Simulation summary

HBr adsorbed on β-Si3N4(0001) with 6.0 Si-H and 6.0 NH per nm², coverage 0.67 per nm², reacted: split into Br (unbound) and H (on N), 1 Br-H bond opened | r²SCAN+rVV10 (remark: not checked against measurements; other products may be lower) | reactive adsorption energy from the gas (negative if exothermic): -0.66 eV
α-gallium(III) nitride, Al_{i} defect, defects of charge +1, no scattering by free electrons or holes, mean over crystal directions | r²SCAN + T-matrix and Boltzmann transport (remark: this method missed its lab check on dopants that give free carriers; the defect's scattering is probably a little low) | threshold defect concentration (lowering the lattice thermal conductivity at 300 K by 10%): 2.8e+18 cm⁻³ | threshold defect concentration (lowering the lattice thermal conductivity at 300 K by 50%): 4.4e+19 cm⁻³
polar orthorhombic (Pca21) Hf0.5Zr0.5O2 with Eu on 12.5% of the cation sites and compensating vacancies on 3.12% of the O sites, stress-free, one quasi-random Hf14Zr14Eu4O62 cell | DFT (LDA) (remark: not checked against measurements) | lattice constant a: 5.210 Å | lattice constant b: 5.047 Å | lattice constant c: 5.091 Å
boron monoarsenide (F-43m), O_As substitutional defect at a 30° Shockley partial with As core, Burgers vector 1/6⟨112⟩, line along ⟨110⟩, glide plane (111), core structure: glide set, with its core atoms paired along the line, one defect per 13.5 Å of line | HSE06 on r²SCAN geometries (remark: the same calculation in r2SCAN missed its lab check in Si; includes the potential of a charged line, which depends on the cell; an electronic state is unsure) | binding energy to the dislocation (positive if they attract, Fermi level 0.12 eV above the valence band): 1.69 eV | binding energy to the dislocation (positive if they attract, Fermi level 1.16 eV above the valence band): 2.89 eV
cubic gallium(III) arsenide, V_{As}-Zn_{Ga} pair, charge -1, spin 1/2, about Cs symmetry, nucleus: As with 4 Ga at 2.44 to 2.49 Å, 2.49 Å from the atom with the most spin, mean of 2 alike | hybrid DFT (HSE06) (remark: this charge is never the stable one; the isotropic part lacks core polarization; in a test radical the isotropic part was over 25% off the all-electron value) | principal ⁷⁵As hyperfine value (smallest in size): 108 MHz | principal ⁷⁵As hyperfine value (middle in size): 112 MHz | principal ⁷⁵As hyperfine value (largest in size): 162 MHz
boron nitride, primary B recoil, hexagonal BN structure, bonded to 3 N, 192-atom cell at 0 K, at r2SCAN+rVV10's lattice, kicked about 3° off [-1010], 3° from pointing at a bonded neighbour, on a line that passes 0.1 Å from the N atom 1.4 Å ahead, one trajectory after a recoil of 39.1 eV | HSE06 on r²SCAN geometries (remark: not checked against measurements) | potential energy over the perfect crystal's (at the trajectory's highest frame): 29.43 eV
amorphous multicomponent oxide with In, Ga and Zn cations in a mole ratio of 3:1:1, O atom (bonded to 2 In and 1 Zn; 3.50 Å from the defect) at an O vacancy with one H 2.2 Å away (charge -1; as H on metal; the missing O was bonded to 2 In and 1 Zn; the metals nearest to the vacant site are In at 1.6 Å, Zn at 1.7 Å, In at 2.4 Å, Ga at 3.3 Å and In at 3.5 Å) | DFT (r2SCAN) (remark: not checked against measurements; a learned potential made the glass; it may ionize in a larger cell; metals trap two of the electrons, and in HSE06 such forms are almost never as stable as charge +1; without the cell's charged background, about 0.2 eV higher per unit of positive charge; with the core hole its sign may differ) | initial-state O 1s binding-energy shift (relative to its element's mean in the defect-free film): -0.28 eV | initial-state O 1s binding-energy shift (relative to the same atom without the defect): 0.10 eV
α-aluminum trifluoride, S_{F} defect | G0W0 from r²SCAN + r²SCAN relaxation energies (remark: an unsure finite-size correction; the carriers may be the host's own; a charge may not be stable; the host's gap may be too narrow; not converged with the cell's size; not checked against measurements) | transition level above valence band (+4/+3): 2.57 eV
α-cristobalite SiO2(101) with 4.9 single silanols per nm², reaction O-Ge(OEt)3* + NH3 → O-Ge(NH2)(OEt)2* + EtOH (co-reactant's ligand exchange; following O-H* + Ge(OEt)4 → O-Ge(OEt)3* + EtOH; the grafted Ge is bonded to one O of the surface), 1.63 nm² cell | rev-vdW-DF2//r²SCAN+rVV10 (remark: r2SCAN+rVV10 missed its lab check on barriers; a higher saddle may lie on the way) | activation barrier (from the adsorbed state): 0.75 eV | transition-state energy (relative to the separated reactants): 0.04 eV | reverse barrier (from the adsorbed products): 0.36 eV | overall barrier (largest rise from any state to a later one, desorption included): 1.22 eV
P21/c monoclinic phase of Hf0.75Zr0.25O2 with Gd dopants at 6.25% of cation sites and charge-neutralizing O vacancies at 1.56% of sites, fully relaxed, single Hf23Zr7Gd2O63 SQS | DFT-PBEsol | mean static permittivity (at fixed strain): 18.6 | lowest principal static permittivity (at fixed strain): 15.7 | middle principal static permittivity (at fixed strain): 19.1 | highest principal static permittivity (at fixed strain): 20.9
reaction Hf(MeCp)2* → Hf(MeCp)* + (MeCp)* on Hf/N-terminated HfN(100) | harmonic transition-state theory on RPBE//rev-vdW-DF2 (remark: only an estimate, as no saddle converged) | log10 of the forward rate constant in s⁻¹ (200 °C): 6.3 | log10 of the forward rate constant in s⁻¹ (300 °C): 7.6 | log10 of the forward rate constant in s⁻¹ (400 °C): 8.4 | log10 of the backward rate constant in s⁻¹ (300 °C, per site at unit coverages): 5.0
adsorbate-free Ge(100) with buckled Ge-Ge dimers in a p(2×2) arrangement, Al atom (bonded to 3 C, and to 2 Ge of the surface) of intact adsorbed AlMe3, θ = 0.78 nm⁻² | r²SCAN ΔSCF on r²SCAN+rVV10 geometries (remark: not checked against measurements; at best metastable, as a reacted form is lower) | core-level Al 2p3/2 binding-energy shift (relative to Al bonded to 3 C in gaseous AlMe3): -0.94 eV | initial-state part of the Al 2p3/2 shift (relative to Al bonded to 3 C in gaseous AlMe3): 1.64 eV | final-state (screening) part of the Al 2p3/2 shift (relative to Al bonded to 3 C in gaseous AlMe3): -2.58 eV
fluorinated monoclinic HfO2(-111), with 18.3 F per nm², one impact of a neutral 5 eV F atom, incident along the normal, aimed at a point 0.1 Å from the highest Hf atom, on a line that passes 0.54 Å from F 1.8 Å above the top and 0.10 Å from Hf at the top, slab at 0 K, at the moment of the greatest force on the projectile | r²SCAN+rVV10 on r²SCAN geometries (remark: not checked against measurements; one trajectory, not a mean) | potential energy (relative to the slab at rest and the projectile far away): 2.28 eV
amorphous Ga-Zn oxide (Ga:Zn = 1:1), O atom (neighbours Ga at 1.81 Å (which has 4 O), Ga at 1.81 Å (4 O), Zn at 2.07 Å (4 O); 3.29 Å from the defect) at an O vacancy (charge +2; the missing O was bonded to 2 Ga and 1 Zn; nearest metals Ga at 1.6 Å, Ga at 2.0 Å, Zn at 2.0 Å, Zn at 3.0 Å and Zn at 3.4 Å), 1 eV broadening, energy scale calibrated to ZnO's measured peak | r²SCAN with half a core hole (remark: such values missed their lab check; a learned potential made the glass; includes a lasting rearrangement of the glass) | onset of the O K-edge absorption (where the cross-section reaches 0.25 Mb): 532.71 eV | centroid of the O K-edge absorption (over 528 to 548 eV): 539.46 eV | peak energy of the O K-edge absorption (1st of 2 peaks): 537.1 eV | peak energy of the O K-edge absorption (2nd of 2 peaks): 546.3 eV
4H-carborundum, Sc_{Si}-Mg_{Si} pair, 4H polytype, charge -1, spin 1, on the hexagonal site of Si and the quasi-cubic site of Si, about C1 symmetry, nucleus: C with 3 Si at 1.82 to 1.84 Å and 1 Mg at 2.06 Å, 3.24 Å from the atom with the most spin | hybrid DFT (HSE06) (remark: the ground state is unsure) | isotropic ¹³C hyperfine coupling a: 9.04 MHz | axial ¹³C hyperfine coupling b (A∥ = a + 2b): 6.69 MHz | net spin on the atom (in its Voronoi cell): 0.135 electrons | net s spin on the atom (in its PAW sphere): 0.005 electrons | net p spin on the atom (in its PAW sphere): 0.077 electrons
Si(001) with an overlayer of Si4O5N2, added N atom (bonded to 3 Si at 1.83 to 1.87 Å; 0.8 Å into the Si from the interface) at a Si dangling bond (backed by three Si, a centre of the Pb family) with N in place of the Si (charge 0; 0.8 Å into the Si from the interface) in a stack | HSE06 ΔSCF (remark: atoms' shifts narrowly missed their lab check; one small model of the interface; includes this model's interface dipole) | core-level N 1s binding-energy shift (relative to the mean line inside the amorphous Si4O5N2 without the defect): -0.23 eV